First-principles data

When TaCuGe2 (space group P4/nmm, no. 129) is calculated with r2SCAN+rVV10, the formation energy is -0.19 eV per atom.
We ran r2SCAN+rVV10 on CuAlTe2 (space group I-42d, no. 122) and found that its formation energy is -0.40 eV per atom.
We ran r²SCAN on Cu3Mn(BrO3)6 (space group P-1, no. 2) and found that its formation energy is -0.04 eV per atom.
We ran r2SCAN+rVV10 on Co2NbGa (space group P4/mmm, no. 123) and found that its formation energy is -0.18 eV per atom.